Computed values

Within optB88-vdW//rev-vdW-DF2, the reaction SiH2Cl2* → SiH2Cl* + Cl* on Si-terminated MnP-type RhSi(011) (axes b < a < c) precovered with 10.1 F per nm² (slab cell with a surface area of 1.58 nm²) (remark: the same calculation in rev-vdW-DF2 missed its lab check on clean surfaces' barriers; the layer has a lower arrangement that the search missed; the surface itself rearranges; counts from the reactant's rearranged layer; the top may be too high, as its layer is in a higher form than the reactant's; may include a further rebuilding of the surface; any barrier to entering the layer is left out; only an estimate, as no saddle converged) is found to have an energy of the transition state relative to the gas-phase reactant of 0.13 eV.
An O atom (bonded to 4 Zn; 3.46 Å from the defect) at an O vacancy (charge 0; the missing O was bonded to 2 In and 2 Zn; nearest metals In at 1.7 Å, Zn at 2.1 Å, Zn at 2.4 Å, In at 2.6 Å and Zn at 3.2 Å) in a-In-Zn-O (cation ratio In:Zn = 1:2) was studied in r2SCAN (remark: such values missed their lab check; a learned potential made the glass; it may ionize in a larger cell), where its quadrupole coupling C_Q of ¹⁷O equals -3.28 MHz and its field-gradient asymmetry η equals 0.80.